non-crystalline In-Ga oxide of metal composition In:Ga = 2:1, In atom (neighbours O at 2.12, 2.16, 2.16, 2.19, 2.29 and 2.39 Å; nearest metal Ga at 3.13 Å; 2.61 Å from the defect) at interstitial H (charge +1; as a hydroxyl; nearest metals In at 2.4 Å, In at 2.6 Å, In at 2.7 Å, In at 2.7 Å and Ga at 2.9 Å) by LAK ΔSCF on r2SCAN geometries (remark: not checked against measurements; a learned potential made the glass; without the cell's charged background, about 0.2 eV higher per unit of positive charge) → core-level In 3d binding-energy shift (relative to its element's mean in the defect-free film) 0.35 eV